{"formula": "HfV3C2N2", "sg": "P3m1, #156", "xc": "DFT-PBEsol", "lowest Γ-point phonon frequency excluding acoustic modes (imaginary reported as negative) [cm⁻¹]": 109.2, "300 K lattice-scattering resistivity in the basal plane [μΩ cm]": 68.67, "phonon resistivity ρ_ph parallel to c at T = 300 K [μΩ cm]": 59.47, "total EPC strength λ": 0.747, "300 K electron mean free path [nm]": 1.827}
{"formula": "InGa3P2Sb2", "sg": "Pm", "xc": "DFT-PBEsol", "lowest Γ-point phonon frequency excluding acoustic modes (imaginary reported as negative) [cm⁻¹]": 13.27}